Computed values

According to r²SCAN, trigonal Pt3Ni8Nb [P3m1] has a net magnetic moment μ of 0.4 μB per atom.

At the r²SCAN+rVV10 level, Cs3Dy3ZrS8 [R-3m] shows a Cs-site V_zz of -16.6 ×10²¹ V/m², a η of the EFG at Cs of 0.39, a Cs quadrupolar coupling constant C_Q (absolute value) of 1.38 MHz, a highest Cs NQR frequency of 0.291 MHz, a Zr-site V_zz of 1.31 ×10²¹ V/m² and a η of the EFG at Zr of 0.00.

According to r²SCAN, monoclinic Pb3Ba5Cl [C2/m] has a cell volume per atom of 41 Å3/atom.

According to r²SCAN, rhombohedral Zn6Pu2Pa [R-3m] has a ρλ along the worst axis of 36.0 ×10⁻¹⁶ Ω m² and a transport spin polarization P_t of -35 %.